- reaction Ti(CH₃)Cl₃(g) + SiH₄(g) → Ti(SiH₃)(CH₃)Cl₂(g) + HCl(g): ωB97M-V//ωB97X-D3(BJ) (remark: not checked against measurements) activation enthalpy at 298 K (from separated reactants, singlet path) 189.8 kJ/mol
- gaseous MnMe(CO)4⁻, doublet, anion of: tetracarbonyl(methyl)manganese: ωB97X-D3(BJ) zero-point energy 1.879 eV
- cubic W (Im-3m), substitutional P (P_W): r²SCAN (remark: not checked against measurements) formation energy relative to that of P's most stable site 0.00 eV
- Si₃Ge (P-4m2) doped with bismuth to 2.5×10²⁰ cm⁻³ (2.08% of the germanium sites), ordered alloy, neutral dopants in a periodic supercell, undoped r2SCAN lattice parameters, without SOC: LAK on r2SCAN geometries (remark: the same calculation in HSE06 missed its lab check; the sampled k-points may miss some valleys) Fermi level above the valence band edge 1.065 eV, optical effective mass of the electrons 0.447 m_e, unscreened plasma energy 0.880 eV
- amorphous SiO₂ with 4.1 OH/nm², reaction Ru(chd)(CO)3 → Ru(chd)(CO)2* + CO (Ru(chd)(CO)3 = tricarbonyl(1,3-cyclohexadiene)ruthenium) at a full inhibitor layer of trimethoxy(propyl)silane (bound by Si(nPr)(OMe)3 + H* → SiC5H13O2* + CH4O; 2.8 per nm²), supercell area of 1.45 nm²: optB88-vdW//r2SCAN+rVV10 (remark: not checked against measurements; from a constrained structure, not a true saddle; one patch of a glass that a learned potential made; the slab has a lower form) transition-state energy (relative to the separated reactants) 3.43 eV, activation barrier (from the adsorbed state) 4.21 eV, shift of the transition-state energy by the inhibitor (inhibited less uninhibited surface, each at its best site) 2.85 eV
- amorphous Ga-Zn-O with Ga:Zn = 5:1, O atom (bonded to 1 Ga and 2 Zn; 2.69 Å from the defect) at an O vacancy holding one H (charge -1; as H on metal; the missing O was bonded to 3 Ga; nearest metals Ga at 1.5 Å, Ga at 1.7 Å, Ga at 2.1 Å, Ga at 3.2 Å and Ga at 3.4 Å): r²SCAN (remark: not checked against measurements; a learned potential made the glass; metals trap two of the electrons, and in HSE06 such forms are almost never as stable as charge +1; without the cell's charged background, about 0.2 eV higher per unit of positive charge; with the core hole its sign may differ) initial-state O 1s binding-energy shift (relative to its element's mean in the defect-free film) -0.36 eV, initial-state O 1s binding-energy shift (relative to the same atom without the defect) 0.42 eV
- adsorbate-free Ru (0001) facet, W atom (in C10H24N3W; bonded to 3 N, and to Ru of the surface) of reacted W(NtBu)2(NMe2)2 (split into C10H24N3W (on Ru) and C2H6N (on Ru)), surface coverage 0.63 nm⁻²: RPBE ΔSCF on r2SCAN+rVV10 geometries (remark: its lab check passed, but had no case like this; its calibration, in a metal, may not carry over; other products may be lower; less sure for a transition metal in a compound) core-level W 4f7/2 binding energy (from the Fermi level, calibrated to one measured line) 31.99 eV
- gaseous MoCl3(PMe3)⁻, quintet, anion of: trichloro(trimethylphosphine)molybdenum: ωB97M-V//ωB97X-D3(BJ) electronic energy of the singlet relative to the quintet 0.54 eV, electronic energy of the triplet relative to the quintet 0.60 eV